DFT results

SbTiNbO6 (P-1), N substituting for O (site 4 of 6), 4.17% N by LAK -> total spin magnetic moment of the cell 1 μB, maximum local spin moment 0.589 μB